DFT results

the reaction Rh(acac)(cod)* → Rh(cyclo[CH2CH2CHCHCH2CHCHCH])(acac)* + H* on Rh(211) precovered with 7.9 NH per nm², 1.78 nm² cell, acac: acetylacetonate, cod: 1,5-cyclooctadiene; harmonic transition-state theory on optB88-vdW//rev-vdW-DF2 (remark: the same calculation in rev-vdW-DF2 missed its lab check on clean surfaces' barriers; the surface itself rearranges; may be too fast, as any rise to the separated fragments isn't counted); log10 of the forward rate constant in s⁻¹ (200 °C): -1.1; log10 of the forward rate constant in s⁻¹ (300 °C): 1.3; log10 of the forward rate constant in s⁻¹ (400 °C): 3.0
surface reaction CH<sub>3</sub>CHCH<sub>2</sub>_ads → CH<sub>3</sub>CCH<sub>2</sub>_ads + H_ads on HfN(100), Hf/N termination; harmonic transition-state theory on optB88-vdW//rev-vdW-DF2 (remark: the same calculation in rev-vdW-DF2 missed its lab check on barriers); log10 of the forward rate constant in s⁻¹ (200 °C): 4.2; log10 of the forward rate constant in s⁻¹ (300 °C): 5.8; log10 of the forward rate constant in s⁻¹ (400 °C): 6.9; log10 of the backward rate constant in s⁻¹ (300 °C, per site at unit coverages): 5.2; log10 of the reaction probability per collision from the gas (300 °C): -1.7
reaction IrO(EtCp)* → IrO* + (EtCp)* on Ir(111); harmonic transition-state theory on optB88-vdW//rev-vdW-DF2 (remark: the same calculation in rev-vdW-DF2 missed its lab check on barriers; an adsorbate's ring lies on the surface, and has nearly left its metal; a much lower path may exist; DFT didn't follow the whole path); log10 of the forward rate constant in s⁻¹ (200 °C): 1.3; log10 of the forward rate constant in s⁻¹ (300 °C): 3.3; log10 of the forward rate constant in s⁻¹ (400 °C): 4.7
reaction Ru(cod)(CO)3* → Ru(cod)(CO)2* + CO* on Ru(0001) precovered with 7.5 CO per nm², 1.59 nm² cell, cod: 1,5-cyclooctadiene; harmonic transition-state theory on rev-vdW-DF2 (remark: this method missed its lab check on clean surfaces' barriers; a ligand is bound by another atom than usual; may be too fast, as any rise to the separated fragments isn't counted); log10 of the forward rate constant in s⁻¹ (200 °C): 10.8; log10 of the forward rate constant in s⁻¹ (300 °C): 11.1; log10 of the forward rate constant in s⁻¹ (400 °C): 11.3